Simulation summary

DFT (r2SCAN) gives the (041) surface of SmNi4Si (Cmmm) (no spin) a WF of 3.84 eV.
band alignment in G0W0 (on r²SCAN's bands) predicts that the (110) surface of TiSi7C8 (F-43m) (remark: from the mean of two faces 0.9 eV apart) has a G0W0 ionization potential of the most stable surface of 6.66 eV and an EA (G0W0) of 3.91 eV.
DFT (r2SCAN) predicts that GaRu3Sc4(100) surface (Im-3m) has a WF of 2.88 eV.
DFT (r2SCAN) gives the (0001) surface of Nb3C2O2 (P-3m1) a surface energy σ of 0.06 J/m2.
DFT (r2SCAN) predicts that CaLuSi2 (Pmmn) has a V/N of 21.6 Å³ per atom.
hybrid DFT (HSE06) gives Mg4LiRb3Te4Br4 (P-43m) a theoretical bandgap energy of 3.76 eV.
DFT (r2SCAN) gives GaFe4B4 (Immm) a V/N of 8.7 Å³ per atom.
hybrid DFT (HSE06) predicts that Bi3Sr3Ba4KTe3 (R3) has a theoretical bandgap energy of 1.64 eV.
DFT (r2SCAN) gives In14Ge6TeS28 (P-1) an incompressibility of 34 GPa.
DFT (r2SCAN) gives Sn2Ga2Zn3SiN8 (Pc) a ΔEf of -0.43 eV per atom.
GW (G0W0 from r²SCAN) predicts that sulvanite-type VCu3Te4 (P-43m) (start: r²SCAN) has a theoretical bandgap energy of 1.17 eV.
DFT (r2SCAN) gives the (100) surface of BiCuOTe (P4/nmm) a surface energy σ of 0.36 J/m2.
DFT (r2SCAN) gives SnHf10O21 (P-1) a Wulff-averaged surface energy of 0.52 J/m2, a fractional area of the dominant set of symmetry-equivalent faces on the Wulff polyhedron of 75 %, a flatness of the Wulff construction of 5.47, an elongation of the Wulff shape of 1.13, a sphericity Ψ of the equilibrium particle shape of 0.56 and a ΔEf (5 nm particle) of -3.536 eV per atom.
band alignment in G0W0 (on r²SCAN's bands) gives Ta3InCdHgTl2O14(010) surface (C2/c) (remark: from the mean of two faces 0.6 eV apart; a learned potential puts a cut that couldn't be used 0.15 J/m² lower) a G0W0 ionization potential of 8.54 eV and an EA (G0W0, most stable surface) of 6.04 eV.
DFT (r2SCAN) gives Pt2CuTe2 (R-3m) a magnetic moment of 0.00 μB/atom.
DFT (r2SCAN) predicts that RhZrSb (Pnma) has a magnetic moment of 0.00 μB/atom.